Simulation summary

compound; space group; system; functional; remark; result
an extra Ag atom in amorphous SiO2 with one OH group to six Si; -; charge +1, mean over cells; DFT (r2SCAN); the glass is a bond-switching model; "Bader charge of Ag (at the start of migration) 0.75 e; net spin moment (at the start of migration) 0.0 μB; distance from Ag to its nearest atom (at the start of migration) 2.35 Å; strain energy of the glass (at the start of migration) 0.37 eV"
AlMo3; Pm-3n; Ag(Al) defect; DFT (r2SCAN); -; "Bader charge of Ag -0.74 e; magnetic moment of Ag 0 μB; relaxation volume 2.8 Å³; shortest Ag-Mo distance 2.79 Å"